| crystal | symmetry | functional | result |
|---|---|---|---|
| ordered GaP0.8As0.2 | I-4m2 | DFT (PBEsol) | static dielectric constant κ 13.2 |
| kesterite Cu2CdGeSe4 | I-4 | SevenNet-l3i5 (machine-learned potential) | lowest q = 0 optical phonon frequency ν_opt (minus sign if imaginary) 49.26 cm^-1 |